DFT results

PtSe2, point defect Ga(Pt) in a sheet, site fraction 1/12
functional: GGA-PBEsol
theoretical largest energy gap near the Fermi level: 1.287 eV
theoretical highest occupied to lowest unoccupied eigenvalue gap: 0.000 eV

Be6NiZn (R-3m), (11-20) surface, 9.2 Å film
functional: r²SCAN+rVV10
average DOS within approximately ±0.2 eV of the Fermi level: 0.266 states/eV per atom

SrCuPtGe2 (I-4m2), (100)-oriented surface, 12.9 Å thick film
functional: r²SCAN+SOC
surface energy γ: 0.94 J m⁻²

CsGeSbBr6 (P312), (11-20)-oriented surface, 10.8 Å thick film
functional: MGGAC
ionization energy: 6.68 eV

inverse Heusler Fe2CoAl
functional: HISS
average DOS within approximately ±0.2 eV of the Fermi level: 0.555 states/eV per atom
electron spin polarization in an energy window around E_F: -60.55 %
maximum atom-resolved spin moment: 3.025 μ_B

HfNbRh6 (P4/mmm), point defect Hf(Nb)^{0}, 32-atom supercell, referenced to the pure elements
functional: HSE
remark: doubtful: it includes the strain energy of another functional's geometry
formation energy E_f: -0.84 eV

CoPt5 (Cmmm)
functional: MEAM (force field)
remark: without LO-TO splitting
highest phonon wavenumber at q = 0 (without LO–TO splitting): 199 cm-1

BaSr2Cu (R3m), point defect Sr(Ba)^{0}, supercell size: 28 atoms
functional: r²SCAN
average outward movement of the atoms coordinating the defect site: -0.017 Å
greatest distance moved by any host atom: 0.022 Å

Hf2Ir (I4/mmm), (001) surface, 15.6 Å film
functional: GGA-PBEsol
work function: 4.30 eV

Y4AlCl5 (C2/m), (010)-oriented surface, 3.7 Å thick film
functional: HISS
ionization energy: 3.18 eV

ZrSSe (P2/m), sheet, 4 monolayers
functional: vdW-DF
electron affinity (EA): 5.36 eV

Ta3Nb2VC6 (C2/m), point defect Vac(C)^{0} (site 2 of 2), supercell size: 36 atoms
functional: r²SCAN+SOC
average DOS within approximately ±0.4 eV of the Fermi level: 0.385 states/eV per atom

ordered PtS1.5Se0.5, point defect S(Se)^{0} in a sheet, supercell size: 36 atoms
functional: HSE
remark: doubtful
ionization energy: 6.74 eV

Au3Cu7 (P-1)
functional: r²SCAN
lattice parameter a: 3.762 Å
unit-cell edge length b: 5.334 Å
c lattice constant: 7.069 Å

CaHgI2 (R-3m), (11-20)-oriented surface, 11.0 Å thick film
functional: LDA
ionization energy: 6.10 eV

PtPd5 (P-6m2), (11-20) surface, 8.2 Å film
functional: HSE
average DOS within approximately ±0.2 eV of the Fermi level: 1.293 states/eV per atom

ordered Mg0.125Cd0.125Zn0.75O (Pm), point defect P(O) (site 5 of 8), site fraction 1/16
functional: r²SCAN+D3(BJ)
energy of substitution: 4.86 eV

Ca5LaAg4Ga2 (P4/mmm), pair arrangement: intermediate
functional: HSE
average DOS within approximately ±0.4 eV of the Fermi level: 0.566 states/eV per atom

Cu2CdSiS2Se2 (Fmm2), (110)-oriented surface, 13.9 Å thick film
functional: BEEF-vdW
ionization energy: 5.72 eV

Hg3S2Se (Cm), neutral Hg vacancy (next to 3 S and 1 Se), 36-atom cell, from the pure elements
functional: MACE-MPA-0+D3(BJ) (machine-learned potential)
formation energy E_f: 1.34 eV

Ca2Cu2Ga (Immm), (100) surface, 4.2 Å film
functional: HSE
theoretical band-gap energy: 0.00 eV

CoPd3Ni4 (C2/m), point defect Fe(Co), site fraction 1/4
functional: HSE
remark: doubtful: it includes the strain energy of another functional's geometry
energy of substitution: -0.68 eV

laurionite-type SrHOI, (010)-oriented surface, 4.2 Å thick film
functional: r²SCAN+D3(BJ)
ionization energy: 6.40 eV

RuIr3 (P4/mmm), Pd substituting for Ir (next to 8 Ir and 4 Ru), 1 in 24
functional: r²SCAN+rVV10
energy of substitution: 0.59 eV